DFT results

crystal; symmetry; case; method; remark; result
cubic Sc-Al compound ScAl; Pm-3m, #221; vanadium diffusion via vacancies, on Sc's site, paired with a vacancy of Sc, rich limits set by the pure elements or spontaneous vacancies, ignoring other compounds; RPBE on r2SCAN geometries; "the same calculation in r2SCAN missed its lab check; the whole cell distorts, so it may depend on the cell's size; an upper bound; diffusion in real samples may be far faster"; "activation energy for diffusion including vacancy formation in the scandium-rich limit 2.20 eV; activation energy for diffusion including vacancy formation in the aluminum-rich limit 1.34 eV"
hexagonal molybdenum carbide (MoC); P-6m2, #187; Cr diffusion via vacancies, on Mo's site, paired with a vacancy of Mo, rich limits set by the pure elements or spontaneous vacancies, ignoring other compounds; optB86b-vdW on r2SCAN geometries; "the same calculation in r2SCAN missed its lab check; diffusion in real samples may be far faster"; "activation energy for diffusion including vacancy formation in the molybdenum-rich limit 9.12 eV; activation energy for diffusion including vacancy formation in the carbon-rich limit 8.67 eV"
cubic Rh-Al compound RhAl; Pm-3m, #221; Ta diffusion via vacancies, on Al's site, paired with a vacancy of Al, rich limits set by the pure elements or spontaneous vacancies, ignoring other compounds; RPBE on r2SCAN geometries; "the same calculation in r2SCAN missed its lab check; may not be converged with the cell's size; diffusion in real samples may be far faster"; "activation energy for diffusion including vacancy formation in the rhodium-rich limit 2.93 eV; activation energy for diffusion including vacancy formation in the aluminum-rich limit 4.52 eV"
orthorhombic molybdenum nitride (MoN); Pnma, #62; Hf diffusion via vacancies, on Mo's site, paired with a vacancy of Mo, axes b < c < a, rich limits set by the pure elements or spontaneous vacancies, ignoring other compounds; r2SCAN; "this method missed its lab check; the perfect host can distort, which makes this less sure; a structure wasn't relaxed in its final electronic state; diffusion in real samples may be far faster"; "activation energy for diffusion including vacancy formation in the molybdenum-rich limit 3.50 eV; activation energy for diffusion including vacancy formation in the nitrogen-rich limit 2.48 eV"
tetragonal Ti2CN; I41/amd, #141; Ti-vacancy-assisted migration of Ti-site Pd, an ordered alloy; RPBE on r2SCAN geometries; "the same calculation in r2SCAN missed its lab check; diffusion in real samples may be far faster"; activation energy of diffusion with equilibrium vacancies, referenced to bulk Ti 8.43 eV
orthorhombic iridium silicide (IrSi); Pnma, #62; Sn diffusion via vacancies, on Si's site, paired with a vacancy of Si, axes b < a < c, rich limits set by the pure elements or spontaneous vacancies, ignoring other compounds; PBEsol on r2SCAN geometries; "the same calculation in r2SCAN missed its lab check; an upper bound; diffusion in real samples may be far faster"; "activation energy for diffusion including vacancy formation in the iridium-rich limit 3.38 eV; activation energy for diffusion including vacancy formation in the silicon-rich limit 4.83 eV"
TiSi; Pnma; Ru migration by the vacancy mechanism, on Ti's site, paired with a vacancy of Ti, axes b < c < a, rich limits set by the pure elements or spontaneous vacancies, ignoring other compounds; PBEsol on r2SCAN geometries; "the same calculation in r2SCAN missed its lab check; diffusion in real samples may be far faster"; "activation energy for diffusion including vacancy formation in the titanium-rich limit 6.26 eV; activation energy for diffusion including vacancy formation in the silicon-rich limit 4.56 eV"
cubic hafnium carbide (HfC); Fm-3m, #225; Al diffusion via vacancies, on Hf's site, paired with a vacancy of Hf, rich limits set by the pure elements or spontaneous vacancies, ignoring other compounds; PBEsol on r2SCAN geometries; "the same calculation in r2SCAN missed its lab check; a lower path may be missing; diffusion in real samples may be far faster"; "activation energy for diffusion including vacancy formation in the hafnium-rich limit 11.97 eV; activation energy for diffusion including vacancy formation in the carbon-rich limit 10.75 eV"
MoSi2; I4/mmm; Ir migration by the vacancy mechanism, on Mo's site, paired with a vacancy of Mo, rich limits set by the pure elements or spontaneous vacancies, ignoring other compounds; PBEsol on r2SCAN geometries; "the same calculation in r2SCAN missed its lab check; may not be converged with the cell's size; an upper bound; diffusion in real samples may be far faster"; "activation energy for diffusion including vacancy formation in the molybdenum-rich limit 9.68 eV; activation energy for diffusion including vacancy formation in the silicon-rich limit 7.87 eV"
hexagonal Re; P63/mmc, #194; Pd diffusion via vacancies, on Re's site, paired with a vacancy of Re; optB86b-vdW on r2SCAN geometries; the same calculation in r2SCAN missed its lab check on differences between solutes; "diffusion activation energy at the equilibrium vacancy concentration 5.06 eV; Q at fixed vacancy concentration 1.72 eV"
TiC; Fm-3m; K migration by the vacancy mechanism, on Ti's site, paired with a vacancy of Ti, rich limits set by the pure elements or spontaneous vacancies, ignoring other compounds; RPBE on r2SCAN geometries; "the same calculation in r2SCAN missed its lab check; an upper bound; a lower path may be missing; diffusion in real samples may be far faster"; "activation energy for diffusion including vacancy formation in the titanium-rich limit 4.64 eV; activation energy for diffusion including vacancy formation in the carbon-rich limit 4.14 eV"
cubic ruthenium silicide (RuSi); Pm-3m, #221; Cd diffusion via vacancies, on Si's site, paired with a vacancy of Si, rich limits set by the pure elements or spontaneous vacancies, ignoring other compounds; optB86b-vdW on r2SCAN geometries; "the same calculation in r2SCAN missed its lab check; may not be converged with the cell's size; diffusion in real samples may be far faster"; "activation energy for diffusion including vacancy formation in the ruthenium-rich limit 2.10 eV; activation energy for diffusion including vacancy formation in the silicon-rich limit 2.70 eV"
hexagonal vanadium nitride (VN); P-6m2, #187; Os diffusion via vacancies, on N's site, paired with a vacancy of N, rich limits set by the pure elements or spontaneous vacancies, ignoring other compounds; PBEsol on r2SCAN geometries; "the same calculation in r2SCAN missed its lab check; diffusion in real samples may be far faster"; "activation energy for diffusion including vacancy formation in the vanadium-rich limit 3.00 eV; activation energy for diffusion including vacancy formation in the nitrogen-rich limit 5.75 eV"
WC; P-6m2; Bi migration by the vacancy mechanism, on W's site, paired with a vacancy of W, rich limits set by the pure elements or spontaneous vacancies, ignoring other compounds; RPBE on r2SCAN geometries; "the same calculation in r2SCAN missed its lab check; diffusion in real samples may be far faster"; "activation energy for diffusion including vacancy formation in the tungsten-rich limit 9.18 eV; activation energy for diffusion including vacancy formation in the carbon-rich limit 8.78 eV"
hexagonal titanium aluminum nitride (Ti2AlN); P63/mmc, #194; vanadium diffusion via vacancies, on Al's site, paired with a vacancy of Al; RPBE on r2SCAN geometries; "the same calculation in r2SCAN missed its lab check; an upper bound; diffusion in real samples may be far faster"; activation energy of diffusion with equilibrium vacancies, referenced to bulk Al 3.79 eV
NbAl3; I4/mmm; Cd migration by the vacancy mechanism, on Al's site, paired with a vacancy of Al, rich limits set by the pure elements or spontaneous vacancies, ignoring other compounds; RPBE on r2SCAN geometries; "the same calculation in r2SCAN missed its lab check; diffusion in real samples may be far faster"; "activation energy for diffusion including vacancy formation in the niobium-rich limit 2.41 eV; activation energy for diffusion including vacancy formation in the aluminum-rich limit 2.97 eV"
hexagonal zirconium boride (ZrB2); P6/mmm, #191; Mn diffusion via vacancies, on Zr's site, paired with a vacancy of Zr, rich limits set by the pure elements or spontaneous vacancies, ignoring other compounds; RPBE on r2SCAN geometries; "the same calculation in r2SCAN missed its lab check; may not be converged with the cell's size; diffusion in real samples may be far faster"; "activation energy for diffusion including vacancy formation in the zirconium-rich limit 9.81 eV; activation energy for diffusion including vacancy formation in the boron-rich limit 6.83 eV"
cubic nickel silicide (Ni3Si); Pm-3m, #221; Ru diffusion via vacancies, on Ni's site, paired with a vacancy of Ni, rich limits set by the pure elements or spontaneous vacancies, ignoring other compounds; RPBE on r2SCAN geometries; "the same calculation in r2SCAN missed its lab check; an upper bound; diffusion in real samples may be far faster"; "activation energy for diffusion including vacancy formation in the nickel-rich limit 2.36 eV; activation energy for diffusion including vacancy formation in the silicon-rich limit 1.79 eV"
tetragonal iridium oxide (IrO2); P42/mnm, #136; Pt diffusion via vacancies, on Ir's site, paired with a vacancy of Ir, rich limits set by the pure elements or spontaneous vacancies, ignoring other compounds; r2SCAN; "this method missed its lab check; a structure wasn't relaxed in its final electronic state; diffusion in real samples may be far faster"; "activation energy for diffusion including vacancy formation in the iridium-rich limit 8.70 eV; activation energy for diffusion including vacancy formation in the oxygen-rich limit 5.84 eV"
Pd2Si; P-62m; Sn migration by the vacancy mechanism, on Pd's site, paired with a vacancy of Pd, rich limits set by the pure elements or spontaneous vacancies, ignoring other compounds; PBEsol on r2SCAN geometries; "the same calculation in r2SCAN missed its lab check; an upper bound; diffusion in real samples may be far faster"; "activation energy for diffusion including vacancy formation in the palladium-rich limit 2.84 eV; activation energy for diffusion including vacancy formation in the silicon-rich limit 1.70 eV"
hexagonal niobium silicide (NbSi2); P6222, #180; Co diffusion via vacancies, on Si's site, paired with a vacancy of Si, rich limits set by the pure elements or spontaneous vacancies, ignoring other compounds; PBEsol on r2SCAN geometries; "the same calculation in r2SCAN missed its lab check; diffusion in real samples may be far faster"; "activation energy for diffusion including vacancy formation in the niobium-rich limit 2.37 eV; activation energy for diffusion including vacancy formation in the silicon-rich limit 3.35 eV"
cubic Pt-Al compound PtAl2; Fm-3m, #225; Al vacancy migration, self-diffusion, rich limits set by the pure elements or spontaneous vacancies, ignoring other compounds; optB86b-vdW on r2SCAN geometries; "the same calculation in r2SCAN missed its lab check; diffusion in real samples may be far faster"; "activation energy for diffusion including vacancy formation in the platinum-rich limit 1.94 eV; activation energy for diffusion including vacancy formation in the aluminum-rich limit 3.27 eV"
cubic zirconium carbide (ZrC); Fm-3m, #225; Rh diffusion via vacancies, on Zr's site, paired with a vacancy of Zr, rich limits set by the pure elements or spontaneous vacancies, ignoring other compounds; PBEsol on r2SCAN geometries; "the same calculation in r2SCAN missed its lab check; a lower path may be missing; diffusion in real samples may be far faster"; "activation energy for diffusion including vacancy formation in the zirconium-rich limit 10.71 eV; activation energy for diffusion including vacancy formation in the carbon-rich limit 9.74 eV"
orthorhombic zirconium silicide (ZrSi2); Cmcm, #63; Ge diffusion via vacancies, on Si's site, paired with a vacancy of Si, axes c < a < b, rich limits set by the pure elements or spontaneous vacancies, ignoring other compounds; r2SCAN; "this method missed its lab check; diffusion in real samples may be far faster"; "activation energy for diffusion including vacancy formation in the zirconium-rich limit 1.25 eV; activation energy for diffusion including vacancy formation in the silicon-rich limit 2.04 eV"
Mo3Si; Pm-3n; Bi migration by the vacancy mechanism, on Mo's site, paired with a vacancy of Mo, rich limits set by the pure elements or spontaneous vacancies, ignoring other compounds; r2SCAN; "this method missed its lab check; an upper bound; diffusion in real samples may be far faster"; "activation energy for diffusion including vacancy formation in the molybdenum-rich limit 3.72 eV; activation energy for diffusion including vacancy formation in the silicon-rich limit 3.28 eV"
RuTi; Pm-3m; Be migration by the vacancy mechanism, on Ru's site, paired with a vacancy of Ru, rich limits set by the pure elements or spontaneous vacancies, ignoring other compounds; r2SCAN; "this method missed its lab check; a structure wasn't relaxed in its final electronic state; an upper bound; diffusion in real samples may be far faster"; "activation energy for diffusion including vacancy formation in the ruthenium-rich limit 7.04 eV; activation energy for diffusion including vacancy formation in the titanium-rich limit 5.34 eV"
RuAl; Pm-3m; Cr migration by the vacancy mechanism, on Ru's site, paired with a vacancy of Ru, rich limits set by the pure elements or spontaneous vacancies, ignoring other compounds; PBEsol on r2SCAN geometries; "the same calculation in r2SCAN missed its lab check; an upper bound; diffusion in real samples may be far faster"; "activation energy for diffusion including vacancy formation in the ruthenium-rich limit 4.01 eV; activation energy for diffusion including vacancy formation in the aluminum-rich limit 2.75 eV"
trigonal Ni-Al compound Ni2Al3; P-3m1, #164; Cr diffusion via vacancies, on Ni's site, paired with a vacancy of Ni, rich limits set by the pure elements or spontaneous vacancies, ignoring other compounds; r2SCAN; "this method missed its lab check; an upper bound; diffusion in real samples may be far faster"; "activation energy for diffusion including vacancy formation in the nickel-rich limit 4.43 eV; activation energy for diffusion including vacancy formation in the aluminum-rich limit 2.83 eV"
hexagonal vanadium aluminum carbide (V2AlC); P63/mmc, #194; Mg diffusion via vacancies, on Al's site, paired with a vacancy of Al; r2SCAN; "this method missed its lab check; diffusion in real samples may be far faster"; activation energy of diffusion with equilibrium vacancies, referenced to bulk Al 3.94 eV
Ti3SiC2; P63/mmc; Zr migration by the vacancy mechanism, on Si's site, paired with a vacancy of Si; PBEsol on r2SCAN geometries; "the same calculation in r2SCAN missed its lab check; diffusion in real samples may be far faster"; activation energy of diffusion with equilibrium vacancies, referenced to bulk Si 3.54 eV
cubic Au-Al compound AuAl2; Fm-3m, #225; Si diffusion via vacancies, on Al's site, paired with a vacancy of Al, rich limits set by the pure elements or spontaneous vacancies, ignoring other compounds; PBEsol on r2SCAN geometries; "the same calculation in r2SCAN missed its lab check; diffusion in real samples may be far faster"; "activation energy for diffusion including vacancy formation in the gold-rich limit 2.21 eV; activation energy for diffusion including vacancy formation in the aluminum-rich limit 2.89 eV"
TiAl3; I4/mmm; K migration by the vacancy mechanism, on Al's site, paired with a vacancy of Al, rich limits set by the pure elements or spontaneous vacancies, ignoring other compounds; r2SCAN; "this method missed its lab check; diffusion in real samples may be far faster"; "activation energy for diffusion including vacancy formation in the titanium-rich limit 2.86 eV; activation energy for diffusion including vacancy formation in the aluminum-rich limit 3.44 eV"